Simulation summary

- AgBiOTe (P4/nmm), +2.25% shear strain between [001] and [110]: SevenNet-l3i5 (machine-learned potential) energy relative to the unstrained cell 0.507 meV/atom, shear stress 0.329 GPa
- InGaAl2P4 (Amm2, #38), +1% biaxial strain in the (001) plane, other dimensions held: GFN1-xTB (tight binding) energy relative to the unstrained cell 2.190 meV/atom, mean in-plane stress, positive in tension 1.507 GPa
- CsK$_{4}$CuO$_{2}$Se (P4/mmm), [001] axis strained uniaxially by +0.75%: GGA-PBEsol energy relative to the unstrained cell 0.263 meV/atom, uniaxial stress, positive in tension 0.390 GPa
- YMoN$_{3}$ (Ama2), (010) in-plane biaxial strain of +1.5%: r²SCAN energy relative to the unstrained cell 5.068 meV/atom, mean in-plane stress, positive in tension 3.657 GPa
- ZrGeO$_{4}$ (zirconium germanate) (I4$_{1}$/a), (001) in-plane biaxial strain of +1.5%: CHGNet 0.3.0 (machine-learned potential) energy relative to the unstrained cell 5.607 meV/atom, mean in-plane stress, positive in tension 5.541 GPa
- wurtzite gallium phosphide (P6$_{3}$mc), [11-20] axis strained uniaxially by +0.8%: PET-MAD-S 1.6 (machine-learned potential) energy relative to the unstrained cell 0.564 meV/atom, uniaxial stress, positive in tension 1.079 GPa
- BaPt$_{2}$As (I-42d), [110] axis strained uniaxially by -3%: OFR2 energy relative to the unstrained cell 2.720 meV/atom, uniaxial stress, positive in tension -1.037 GPa
- Sb2Se2Te (R3m), -1% uniaxial strain along [0001]: PET-OMat-S+D3(BJ) (machine-learned potential) energy relative to the unstrained cell 0.247 meV/atom, uniaxial stress, positive in tension -0.274 GPa
- TiSiC$_{2}$ (P6$_{3}$mc), (10-10) in-plane biaxial strain of -4.5%: MACE-MPA-0 (machine-learned potential) energy relative to the unstrained cell 38.00 meV/atom, mean in-plane stress, positive in tension -13.02 GPa
- Au$_{4}$SnSiBi$_{4}$ (Pm), (001) in-plane biaxial strain of +1.5%: HSE (remark: doubtful) energy relative to the unstrained cell 2.019 meV/atom
- ordered Mg$_{0.5}$Hg$_{0.5}$S (P3m1), [1-100] axis strained uniaxially by +1.5%: PET-OMAD-S (machine-learned potential) energy relative to the unstrained cell 0.746 meV/atom, uniaxial stress, positive in tension 0.670 GPa
- NiAs-type AuSn, (0001) in-plane biaxial strain of -2.4%: r2SCAN+D3(BJ) (remark: doubtful) energy relative to the unstrained cell 14.77 meV/atom
- CsCl-type TiCo, applied [001]–[110] shear of +4.5%: MEAM (force field) energy relative to the unstrained cell 9.877 meV/atom, shear stress 5.644 GPa
- ferroelectric LiNbO3 (R3c), +1% biaxial strain in the (0001) plane, other dimensions held: PET-OMat-S+D3(BJ) (machine-learned potential) energy relative to the unstrained cell 1.718 meV/atom, mean in-plane stress, positive in tension 2.488 GPa
- Bi$_{2}$S$_{2}$Te (C2/m), [100] axis strained uniaxially by -1.5%: r2SCAN+D3(BJ) energy relative to the unstrained cell 1.200 meV/atom, uniaxial stress, positive in tension -0.875 GPa
- CaSnTe2 (P4/mmm), -1.5% biaxial strain in the (001) plane: SOGGA11 energy relative to the unstrained cell 6.820 meV/atom, mean in-plane stress, positive in tension -2.191 GPa
- BeZnSe2 (R3m), +1% uniaxial strain along [0001]: MACE-MPA-0 (machine-learned potential) energy relative to the unstrained cell 0.746 meV/atom, uniaxial stress, positive in tension 1.154 GPa
- Cs$_{2}$Bi$_{2}$O$_{5}$ (P1), [100] axis strained uniaxially by -1.5%: MACE-MPA-0+D3(BJ) (machine-learned potential) energy relative to the unstrained cell 0.939 meV/atom, uniaxial stress, positive in tension -0.885 GPa
- Zn$_{3}$SSe$_{2}$ (I-4m2), (001) in-plane biaxial strain of +0.8%: PET-MAD-S 1.6+D3(BJ) (machine-learned potential) energy relative to the unstrained cell 0.706 meV/atom, mean in-plane stress, positive in tension 0.660 GPa
- GaAlPAs (R3m), [0001] axis strained uniaxially by -2%: r²SCAN energy relative to the unstrained cell 4.272 meV/atom, uniaxial stress, positive in tension -3.159 GPa
- Cs$_{2}$RbTlCl$_{4}$ (I4/mmm), [001] axis strained uniaxially by -1%: r2SCAN+D3(BJ)-ATM energy relative to the unstrained cell 0.496 meV/atom, uniaxial stress, positive in tension -0.427 GPa
- YScAlN$_{3}$ (P3m1), [1-100] axis strained uniaxially by +1.6%: r²SCAN energy relative to the unstrained cell 2.240 meV/atom, uniaxial stress, positive in tension 3.987 GPa
- InGaAlAs$_{3}$ (P3m1), [0001] axis strained uniaxially by +1.5%: PET-MAD-S 1.6+D3(BJ) (machine-learned potential) energy relative to the unstrained cell 1.910 meV/atom, uniaxial stress, positive in tension 1.715 GPa
- CuAgZnSiSTe$_{3}$ (P1), (001) in-plane biaxial strain of +1.6%, no out-of-plane cell relaxation: GGA-PBEsol energy relative to the unstrained cell 4.819 meV/atom, mean in-plane stress, positive in tension 1.858 GPa
- chalcopyrite cadmium germanium phosphide (I-42d), (110) in-plane biaxial strain of -3%, no out-of-plane cell relaxation: MACE-MPA-0 (machine-learned potential) energy relative to the unstrained cell 21.27 meV/atom, mean in-plane stress, positive in tension -5.266 GPa
- Ga$_{2}$Al$_{2}$PAs$_{3}$ (Fmm2), (001) in-plane biaxial strain of -1.5%: GFN1-xTB (tight binding) energy relative to the unstrained cell 2.925 meV/atom, mean in-plane stress, positive in tension -1.421 GPa
- CrB-type yttrium monosilicide (Cmcm), uniaxial [100] strain of +1.6%, laterally clamped: PET-OMat-S (machine-learned potential) energy relative to the unstrained cell 2.466 meV/atom, uniaxial stress, positive in tension 2.282 GPa
- AlB$_{3}$N$_{4}$ (Cm), [100] axis strained uniaxially by -0.8%: rev-vdW-DF2 energy relative to the unstrained cell 0.359 meV/atom, uniaxial stress, positive in tension -1.597 GPa
- HfPtPdCu (I-4m2), (001) in-plane biaxial strain of +1.6%: r2SCAN+SOC (remark: doubtful) energy relative to the unstrained cell 5.882 meV/atom
- α-silicon nitride, applied [0001]–[11-20] shear of +6.75%: LDA energy relative to the unstrained cell 18.49 meV/atom, shear stress 8.514 GPa
- zinc-blende boron phosphide (F-43m), applied [001]–[110] shear of +3%: r²SCAN energy relative to the unstrained cell 6.511 meV/atom, shear stress 5.977 GPa
- 27R-silicon carbide, [1-100] axis strained uniaxially by -1.5%: SOGGA energy relative to the unstrained cell 3.424 meV/atom, uniaxial stress, positive in tension -7.045 GPa